First-principles data

r2SCAN meta-GGA predicts that Mn2BiCl in P3m1 has a maximum local spin moment of 4.271 Bohr magnetons.
SevenNet-l3i5 (machine-learned potential) gives a two-dimensional crystal of MoTe$_{2}$ an in-plane ⟨Y$_{2D}$⟩ of 42.21 N/m.
SevenNet-l3i5 (machine-learned potential) predicts that InAlPSb in P-4m2 has a minimum optical phonon frequency ω$_{min}$ at the Γ point (imaginary modes negative) of 50.89 cm-1.
DFT (PBEsol) predicts that HfTiO4 in P4/nbm (-0.8% biaxial strain in the (001) plane) has a strain along the (001) plane normal of 0.456 %.
GW (G₀W₀@PBE) predicts that GeSi$_{3}$ in P3m1 (+2% biaxial strain in the (10-10) plane, other dimensions held) has a computed smallest valence-to-conduction band gap at the same k-point of 1.074 eV.
HSE06 hybrid DFT gives AgInCl₄ in C2/m ((100) biaxial strain, ε = +1.5%) a computed energy gap of 2.64 eV.
DFT (PBE) gives Sn$_{4}$Ge$_{3}$Si$_{5}$ in Cm (at 4 GPa) a volume per atom of 26.1 Å^3/atom.
PET-OMAD-S+D3(BJ) (machine-learned potential) gives Mo$_{2}$SSe$_{2}$Te in P3m1 (at 4 GPa) a minimum optical phonon frequency ω$_{min}$ at the Γ point (imaginary modes negative) of 44.09 cm-1.
CHGNet 0.3.0 (machine-learned potential) gives cubic perovskite BaZrO$_{3}$ (-1.5% biaxial strain in the (001) plane) a ΔE vs. the undeformed cell of 6.966 meV atom⁻¹ and a mean in-plane stress (negative in compression) of -4.764 GPa.
rSCAN gives NbVO$_{4}$ in Cmmm (remark: not the ground state; doubtful) a density of states within about 0.4 eV of the Fermi energy of 0.595 states/eV per atom.
DFT (PBE) gives Co$_{3}$NiSiPb in P3m1 (-1% uniaxial strain along [0001]) a density of states within about 0.2 eV of the Fermi energy of 1.191 states/eV per atom, a spin polarization near the Fermi level of -45.96 % and a maximum local spin moment of 0.888 Bohr magnetons.
DFT (PBE) gives LaYSc$_{2}$O$_{6}$ in I-42m a volume per atom of 13.0 Å^3/atom.